Simulation summary

Ba2Zr6BCl17 (I4/m), at a pressure of 0.5 GPa by GLLB-SC -> computed band gap Eg 1.92 eV